* Ir3In3Ge4 (Im-3m, #229), (110) facet: r2SCAN work function Φ 4.25 eV
* TiAl4C4 (P-3m1, #164): r2SCAN average volume per atom 11.1 A^3/atom
* Sr2NiH4 (Pnma, #62): r²SCAN with the gap of HSE06, with independent particles extinction coefficient k of the film at 193 nm 0.64, thin-film refractive index (n) at λ = 193 nm 2.04
* CoAuO2 (Pna21, #33): r²SCAN+U ρ 7.73 g/cm3, energy relative to competing phases 297 meV per atom
* FeOCl-type TiNBr: r²SCAN+rVV10 lattice thermal conductivity along the most conductive direction at room temperature (BTE, r2SCAN) 17.57 W m-1 K-1
* KNaSb2Se4 (P1, #1): r²SCAN+rVV10 bulk elastic modulus 17 GPa
* V2SiO4 (Fd-3m): r²SCAN+U (remark: without scattering by spins) κ_ph,a (300 K, r2SCAN+U BTE) 39.59 W m-1 K-1, r2SCAN+U phonon thermal conductivity in the b direction at room temperature from the Boltzmann transport equation 39.59 W m-1 K-1, c-axis lattice thermal conductivity at room temperature from the Boltzmann transport equation with r2SCAN+U 39.59 W m-1 K-1, phonon thermal conductivity κ_ph in the direction where it is highest, from the Boltzmann equation with r2SCAN+U at room temperature 39.59 W m-1 K-1, κ_l,avg (300 K, isotopically pure, BTE, r²SCAN+U) 39.70 W m-1 K-1
* Ir4Ge3As2Se3 (P1, #1): r²SCAN+rVV10 ρ 10.67 g/cm3, energy relative to competing phases 8 meV per atom, cohesive energy 5.25 eV/atom